Task: estimate the GGA-PBEsol result for the (10-10) face of Zn2Al7 (space group P-31m) (12.7 Å thin film).
Answer: surface energy 1.1 J/m2

Task: estimate the SCAN result for the (001) face of ullmannite-type IrSbSe (12.4 Å thin film) (remark: doubtful: it includes the strain energy of another functional's geometry).
Answer: surface energy 1.3 J/m2

Q: What does GGA-PBEsol give for the (100) face of VMoTaO6 (space group P-421m) (9.5 Å thin film)?
A: The surface energy is 1.4 J/m2.

Q: What does r2SCAN+SOC give for the (110) surface of VPt (space group P4/mmm) (5.7 Å film)?
A: The surface energy is 2.8 J/m2.

Q: What does vdW-DF-C09 give for the (010) face of NaO (space group Immm) (12.1 Å thin film)?
A: The surface energy is 0.7 J/m2.

Q: What does HSE give for the (10-10) face of Sc4Ru3Ga (space group R-3m) (3.9 Å thin film) (remark: doubtful: it includes the strain energy of another functional's geometry)?
A: The surface energy is 1.8 J/m2.

Q: What does GGA-PBEsol give for the (110) face of ScPtPdIn (space group F-43m) (9.2 Å thin film)?
A: The surface energy is 1.3 J/m2.

Task: estimate the vdW-DF2 result for the (010) face of TaMn2B4 (space group Immm) (6.2 Å thin film) (remark: doubtful: it includes the strain energy of another functional's geometry).
Answer: surface energy 2.8 J/m2

Q: What does r²SCAN give for the (100) surface of NiSeO3 (space group Pnma) (5.8 Å film) (remark: not the ground state)?
A: The surface energy is 0.6 J/m2.

Q: What does vdW-DF-cx give for the (100) surface of ZrTaC2 (space group P4/nmm) (9.6 Å film) (remark: doubtful: it includes the strain energy of another functional's geometry)?
A: The surface energy is 3.7 J/m2.

Task: estimate the PET-OMat-S (machine-learned potential) result for the (010) face of AgCuO2 (space group P21/c) (9.8 Å thin film).
Answer: surface energy 0.9 J/m2

Q: What does PET-MAD-S 1.6 (machine-learned potential) give for the (100) surface of MgRuGa (space group Amm2) (10.5 Å film)?
A: The surface energy is 1.5 J/m2.